Compound	Case	Functional	Remark	Equilibrium defect charge state for EF at the orthorhombic HfO2 VBM [e]	Lowest-energy charge state with the Fermi level at the conduction-band minimum of orthorhombic HfO2 [e]
V_O near the orthorhombic HfO2(100)/amorphous SiO2 interface	interface 1, depth 0.6 Å into a-SiO2, CN(Hf) = 1, CN(Si) = 1	r2SCAN	one site in one model; shallow levels aren't counted; the carrier is trapped on other atoms nearby	2	-2